Calculated properties

* Ba₂LaBiO₆ (space group No. 87): hybrid DFT (HSE06) calculated band gap 3.70 eV [experiment: Ba2LaBiO6 (phase not stated): optical gap = 1.77 eV (powder, square-root (indirect-type) extrapolation, diffuse reflectance)]
* KAgC2O5 (space group P21): r2SCANh net magnetic moment 0.00 μB per atom
* CaMn₃Pt₄O₁₂ (space group No. 204): DFT (r2SCAN) (remark: the magnetic order is undecided) net magnetic moment 0.75 μB per atom
* Cs₂AgPdCl₅ (space group No. 123): DFT (r2SCAN) formation energy -1.44 eV per atom
* Cs₄TiTe₄ (space group No. 114): DFT-PBE net magnetic moment 0.00 μB per atom
* ZnGa2SnAs4 (space group I-4): DFT (r2SCAN) volume 24.0 Å³ per atom
* MgIn₂TeSe₃ (space group No. 160): DFT (r2SCAN) density 4.99 g/cm³, energy above competing phases 59 meV/atom, cohesive energy 3.15 eV/atom, states at Fermi level 0.05 per eV per atom
* Co₇Ni (space group No. 229): DFT-PBE largest atomic moment 1.87 μB, magnetisation 1.69 T, size of the spin polarisation at Fermi level 74 %, lead of parallel spins over the best other order 175 meV per magnetic atom
* RuP4 (space group P41212): hybrid DFT (HSE06) calculated band gap 1.50 eV [experiment: RuP4 (r, CdP4 type, P21/c): band gap = 0.38 eV (powder, 300 to 500 K, thermal gap, twice the resistivity activation energy, resistivity vs temperature)]
* Sr₂ErRh₂ (space group No. 71): DFT (r2SCAN) density 6.88 g/cm³, energy above competing phases 105 meV/atom, states at Fermi level 0.41 per eV per atom
* Lu3MgN (space group Pm-3m): DFT (r2SCAN) volume 21.1 Å³ per atom
* Pd₆PtCd₂Tl (space group No. 65), spin-unpolarized: DFT (r2SCAN) volume 16.4 Å³ per atom